Calculated properties

RbLa2TlSe4 in P-6m2 by PBEsol => formation energy from the elements -1.58 eV atom⁻¹
C2Eu in C2/c by r2SCAN => V/N 17.0 Å3/atom
ordered Cd0.625Hg0.375S in P3m1 by PBEsol (remark: doubtful: the gap is so narrow that the bands may be inverted) => conduction-band effective mass 0.05 m_0
CGeSi4Sn2 in Pm, +2.25% shear, axes [001] and [010] by r2SCAN => density of states N(E) averaged over approximately EF ± 0.2 eV 0.082 states/eV per atom, energy difference ΔE with respect to the unstrained lattice 1.788 meV/atom, shear component of the stress tensor 1.218 GPa
LuSi2Zr in Amm2 by PET-OMat-S (machine-learned potential) => formation energy from the elements -0.84 eV atom⁻¹
FO4Rb3Se in I4/mcm by HSE06 => formation energy from the elements -1.75 eV atom⁻¹
Al3Co2Cu4Pt in P3m1 by MACE-MPA-0 (machine-learned potential) => formation energy from the elements -0.07 eV atom⁻¹
K5HCl4 in R-3m by PET-MAD-S 1.6 (machine-learned potential) => C44 14.93 GPa, ν (Hill average) 0.240, polycrystalline P-wave velocity 4.120 km s⁻¹, polycrystalline transverse sound velocity 2.410 km s⁻¹, elastic Debye temperature θD 257.2 K